Calculated properties

| Formula | Space group | System | Theory | Remark | Result | experiment |
|---|---|---|---|---|---|---|
| AgCu2PS4 | I-42m | Mn substituting for Cu, 1 in 8 | r2SCAN | - | lattice constant a 5.514 Å; unit-cell edge length c 9.802 Å; average distance from the dopant site to its 4 nearest neighbors 2.341 Å; volume change per atom 1.110 % | - |
| Cr3Si-type Mo₃Pt | - | - | PBEsol | - | bulk modulus 292 GPa | - |
| CuInSn₂ | P4/mmm | - | AM05 | - | atomic volume 22.2 Å³/atom | - |
| ordered Ge₀.₂Si₀.₈ | I4̄m2 | C_Ge, 1 in 10 | GFN1-xTB (tight binding) | - | calculated largest gap near EF 0.269 eV; calculated gap between the highest occupied and lowest unoccupied levels 0.269 eV | Ge0.2Si0.8 (alloy, amorphous): optical gap 1.62 eV (film, hydrogenated (a-Si1-xGex:H), glow discharge) |
| MoTe₄V | Cm | isolated sheet, 2 layers | r2SCAN+D3(BJ) | doubtful | WF 4.91 eV | - |
| TaTi | P4/mmm | neutral V_Ta (14-fold site), 32-atom cell | r2SCAN+SOC | - | N(E) within ~0.4 eV of EF 1.425 states/eV per atom | - |
| La₂NiS(001) surface | Cmcm | 4.1 Å film | HSE06 | doubtful | N(E) within ~0.2 eV of EF 0.592 states/eV per atom | - |
| Y3Pt2Zn9 | C2/m | neutral Zn vacancy (9-fold site), 28-atom cell | PBEsol | doubtful: it relaxed to a cell whose proportions differ from the given one's by over 8% | N(E) within ~0.4 eV of EF 0.510 states/eV per atom | - |